When Na diffusion via vacancies in nickel monoaluminide in Pm-3m (on the Al sublattice, in a pair with one Al vacancy) is calculated with PBEsol on r2SCAN geometries (remark: the same calculation in r2SCAN missed its lab check; an upper bound), the Q at fixed vacancy concentration is 1.92 eV.
We ran r²SCAN on Si diffusion via vacancies in tantalum carbide in Fm-3m (on the C sublattice, in a pair with one C vacancy) (remark: this method missed its lab check) and found that its Q at fixed vacancy concentration is 3.16 eV.